Simulation summary

Q: What does r²SCAN give for Er(HSO4)3-II?
A: The per-atom electron population of the occupied Er(5d) states is 1.2, the occupied Er 5d band centre relative to the VBM is -4.58 eV, the per-atom electron population of the occupied H(1s) states is 0.4, the occupied H 1s band centre relative to the VBM is -8.22 eV, the per-atom electron population of the occupied S(3p) states is 1.3 and the occupied S 3p band centre relative to the VBM is -6.23 eV.